- Ta5N6 [#193], F bound to the N vacancy, F adjacent to 4 Ta and 4 N: r2SCAN (remark: the real crystal is probably full of vacancies, unlike this ideal one) minimum F-Ta distance 2.24 Å, minimum F-N distance 2.52 Å, off-center displacement of F from the vacancy at the nearest ideal N site 0.94 Å